Computed values

Al₅GaP₅As in Pmm2, orthorhombic by LDA (remark: doubtful) => electron effective mass m* 0.32 m₀
Mg₂CdS₂Te in Cmc2₁, orthorhombic by r2SCAN => electron effective mass m* 0.23 m₀
C₂H₆Hg₂O₆S₂ in C2/c, monoclinic, pressure: 4.5 GPa by rVV10 => electron effective mass m* 0.65 m₀
Ba₄SrO₅ in I4/m, tetragonal by HSE06 (remark: doubtful) => electron effective mass m* 0.51 m₀